Task: estimate the r²SCAN+rVV10 result for an O atom (bonded to C and Ti; one of 2 alike) of intact adsorbed Ti(OiPr)4 on pristine C54 TiSi<sub>2</sub>(001) (adsorption density 0.64 nm⁻²) (remark: the thin slab distorts; the surface is metastable, as it has a lower form).
Answer: internuclear distance of the oxygen-carbon bond 1.40 Å, internuclear distance of the oxygen-titanium bond 1.85 Å and Δz above the uppermost heavy atom of the adsorbate-free surface 3.3 Å

Q: What does r²SCAN+rVV10 give for an O atom (in CO; bonded to C) of reacted CO (turned into C2H3O (with CH3 from the slab, on Si)) on amorphous SiO2 with 2.1 OSiMe3 and 2.1 OH per nm² (coverage 0.69 per nm²) (remark: one small patch, and a learned potential made the glass; the surface is metastable, as it has a lower form; other products may be lower)?
A: The internuclear distance of the oxygen-carbon bond is 1.22 Å and the Δz above the uppermost heavy atom of the adsorbate-free surface is 0.5 Å.

Q: What does r²SCAN+rVV10 give for an O atom (in C5HF6O2; bonded to C; accepting an H bond from O) of reacted hexafluoroacetylacetone (enol) (split into C5HF6O2 (on Hf) and H (on O)) on aminated monoclinic HfO2(001), with 3.8 bridging NH2 and 3.8 bridging OH per nm² (coverage 0.95 per nm²) (remark: the surface is metastable, as it has a lower form; other products may be lower)?
A: The internuclear distance of the oxygen-carbon bond is 1.24 Å, the H···A distance as acceptor A in O–H···A is 1.54 Å and the Δz above the uppermost heavy atom of the adsorbate-free surface is 2.0 Å.

Task: estimate the r²SCAN+rVV10 result for an O atom (in C2H3O2; bonded to C, and to C of the surface; one of 2 alike) of reacted acetic acid (split into C2H3O2 (on C) and H (on C)) on (2×1)-reconstructed bare diamond(100) surface with unbuckled dimers (adsorption density 0.99 nm⁻²) (remark: other products may be lower).
Answer: internuclear distance of the oxygen-carbon bond 1.48 Å, adsorbate–substrate bond distance d(O–C) 1.45 Å and Δz above the uppermost heavy atom of the adsorbate-free surface 1.5 Å

Q: What does r²SCAN+rVV10 give for an O atom (in a molecule with no bond to the surface; bonded to C and Si; accepting 2 H bonds from O) of intact adsorbed SiMe3(OEt) on (OH + H)/Si(100)-(2×1) (one pair per dimer, all OH on one side of the row) (adsorption density 0.85 nm⁻²) (remark: the surface is metastable, as it has a lower form)?
A: The internuclear distance of the oxygen-carbon bond is 1.44 Å, the internuclear distance of the oxygen-silicon bond is 1.69 Å, the minimum H···A hydrogen-bond distance with this atom as acceptor A and O as donor is 1.76 Å and the Δz above the uppermost heavy atom of the adsorbate-free surface is 1.8 Å.

Task: estimate the r²SCAN+rVV10 result for an O atom (bonded to C, and to Ti of the surface; accepting an H bond from O) of intact adsorbed hexafluoroacetylacetone (enol) on clean anatase-TiO<sub>2</sub>(101) slab (adsorption density 0.86 nm⁻²) (remark: at best metastable, as a reacted form is lower).
Answer: internuclear distance of the oxygen-carbon bond 1.33 Å, adsorbate–substrate bond distance d(O–Ti) 1.93 Å, H···A distance as acceptor A in O–H···A 2.21 Å and Δz above the uppermost heavy atom of the adsorbate-free surface 1.1 Å

Q: What does r²SCAN+rVV10 give for an O atom (in C4H10AlO; bonded to C and Al, and to Ge of the surface) of the adsorbed product of the step AlMe2(OiPr) → AlMe(OiPr)* + Me* on bare (100)-oriented germanium surface with asymmetric dimers in a primitive (2×2) pattern (adsorption density 0.78 nm⁻²) (remark: the product may have lower forms)?
A: The internuclear distance of the oxygen-carbon bond is 1.46 Å, the internuclear distance of the oxygen-aluminum bond is 1.80 Å, the adsorbate–substrate bond distance d(O–Ge) is 2.03 Å and the Δz above the uppermost heavy atom of the adsorbate-free surface is 1.1 Å.

Task: estimate the r²SCAN+rVV10 result for an O atom (in C4H10O2Si; bonded to C and Si; accepting an H bond from O; one of 2 alike) of the adsorbed product of the step O-H* + O-Si(OEt)3* → (O)2Si(OEt)2* + EtOH (earlier: Si(OEt)4 binds at O-H and loses OEt as EtOH) on (0001)-oriented α-Al<sub>2</sub>O<sub>3</sub> with its surface hydroxylated to 15.3 bridging OH per nm² (adsorption density 0.73 nm⁻²) (remark: the product may have lower forms).
Answer: internuclear distance of the oxygen-carbon bond 1.44 Å, internuclear distance of the oxygen-silicon bond 1.64 Å, H···A distance as acceptor A in O–H···A 1.91 Å and Δz above the uppermost heavy atom of the adsorbate-free surface 2.2 Å

Task: estimate the r²SCAN+rVV10 result for an O atom (bonded to C, and to 2 Mo of the surface; one of 2 alike) of intact adsorbed Cr(CO)6 on clean Mo(110) (adsorption density 0.89 nm⁻²).
Answer: internuclear distance of the oxygen-carbon bond 1.35 Å, smallest r(O–Mo) to a substrate atom 2.13 Å, maximum O–Mo bond distance to the substrate 2.27 Å and Δz above the uppermost heavy atom of the adsorbate-free surface 1.7 Å

Task: estimate the r²SCAN+rVV10 result for an O atom (in CO; bonded to C) of the adsorbed product of the step W(CO)6 → W(CO)5* + CO* on bare Cu(111) (coverage 1.14 per nm²) (remark: the product may have lower forms).
Answer: internuclear distance of the oxygen-carbon bond 1.16 Å and Δz above the uppermost heavy atom of the adsorbate-free surface 2.6 Å

Q: What does r²SCAN+rVV10 give for an O atom (in CHO2; bonded to C, and to 2 La of the surface) of reacted HCOOH (split into CHO2 (on La) and H (on O)) on clean hexagonal La<sub>2</sub>O<sub>3</sub>(0001) (adsorption density 0.83 nm⁻²) (remark: other products may be lower)?
A: The internuclear distance of the oxygen-carbon bond is 1.26 Å, the smallest r(O–La) to a substrate atom is 2.58 Å, the maximum O–La bond distance to the substrate is 2.98 Å and the Δz above the uppermost heavy atom of the adsorbate-free surface is 1.4 Å.

Q: What does r²SCAN+rVV10 give for an O atom (in C3H8AlO2; bonded to C and Al; accepting an H bond from O) of the adsorbed product of the step O-AlMe(OiPr)* + H2O → O-Al(OH)(OiPr)* + CH4 (earlier: AlMe2(OiPr) monomer binds at O-H and loses Me as CH4) on amorphous Ta<sub>2</sub>O<sub>5</sub> with 4.7 OH groups/nm² (adsorption density 0.79 nm⁻²) (remark: one small patch, and a learned potential made the glass; the surface is metastable, as it has a lower form; the product may have lower forms)?
A: The internuclear distance of the oxygen-carbon bond is 1.43 Å, the internuclear distance of the oxygen-aluminum bond is 1.73 Å, the H···A distance as acceptor A in O–H···A is 1.64 Å and the Δz above the uppermost heavy atom of the adsorbate-free surface is 1.2 Å.

Q: What does r²SCAN+rVV10 give for an O atom (in C5O5W; bonded to C, and to Ti of the surface; one of 4 alike) of the adsorbed product of the step W(CO)6 → W(CO)5* + CO* on clean (100) surface of TiN (adsorption density 0.86 nm⁻²) (remark: the program warned about the relaxation's electronic state; the product may have lower forms)?
A: The internuclear distance of the oxygen-carbon bond is 1.19 Å, the adsorbate–substrate bond distance d(O–Ti) is 2.21 Å and the Δz above the uppermost heavy atom of the adsorbate-free surface is 2.1 Å.

Task: estimate the r²SCAN+rVV10 result for an O atom (bonded to C and Ti) of intact adsorbed Ti(OiPr)4 on clean NiSi(010) surface (indexed in Pnma with b as the shortest axis) (adsorption density 0.44 nm⁻²) (remark: the thin slab distorts; the surface is metastable, as it has a lower form; partly dissociated, with a bond stretched by over 18%).
Answer: internuclear distance of the oxygen-carbon bond 1.43 Å, internuclear distance of the oxygen-titanium bond 1.76 Å and Δz above the uppermost heavy atom of the adsorbate-free surface 3.4 Å